InAl3As2Sb2 (R3m) by LDA → c13 32.43 GPa, c33 118.0 GPa, c44 29.30 GPa, Poisson's ratio (Hill) 0.268, empirically predicted hardness HV 5.003 GPa, longitudinal acoustic velocity (polycrystalline average) 4.774 km/s